Calculated properties

Task: estimate the r2SCAN result for ScTc [Pm-3m, No. 221].
Answer: mass density 7.02 g cm⁻³, signed distance to the hull of all other phases (positive above) 244 meV per atom and DOS at the Fermi level 1.30 per eV per atom